Calculated properties

r2SCAN+U gives CoPtGa2O6 (P-1) a heat of formation of -1.53 eV atom⁻¹.

r2SCAN predicts that PaIr3B2 (P6/mmm) has a heat of formation of -0.22 eV atom⁻¹.

r2SCAN gives BaCa2MnPHF4 (R3m) a heat of formation of -2.80 eV atom⁻¹.

r2SCAN+rVV10 predicts that TiMnAuP (Pm) has a heat of formation of -0.79 eV atom⁻¹.

r2SCAN predicts that Mg3ScAlN4 (P2/m) has a heat of formation of -1.33 eV atom⁻¹.

r2SCAN+rVV10 gives Cu2RuS3 (Pca21) a heat of formation of -0.42 eV atom⁻¹.

r2SCAN gives Tl4TiO4 (I-4) a heat of formation of -1.54 eV atom⁻¹.

r2SCAN gives CdHf2O5 (Cmcm) a heat of formation of -3.11 eV atom⁻¹.

r2SCAN predicts that Th2BeSi (R3m) has a heat of formation of -0.38 eV atom⁻¹.

r2SCAN+U+rVV10 gives Tl3MnO4 (P63) a heat of formation of -1.11 eV atom⁻¹.

r2SCAN predicts that dimanganese boride (Cmcm) has a heat of formation of -0.28 eV atom⁻¹. In experiments on Mn2B (tetragonal, I4/mcm), the formation enthalpy is -91.6 kJ/mol (298 K).

r2SCANh gives LiSr3OsO6 (R-3c) a heat of formation of -2.48 eV atom⁻¹.

r2SCAN+U gives cobalt dioxide (Pbcn) a heat of formation of -0.88 eV atom⁻¹.

r2SCAN gives post-aragonite barium carbonate a heat of formation of -2.40 eV atom⁻¹. Experiment gives BaCO3 (Pnma) a formation enthalpy of -1218.8 kJ/mol (298 K).

r2SCAN predicts that Cu2Mg2O3 (P2) has a heat of formation of -1.86 eV atom⁻¹.

r2SCAN+rVV10 gives GaTiSbO6 (P42nm) a heat of formation of -2.36 eV atom⁻¹.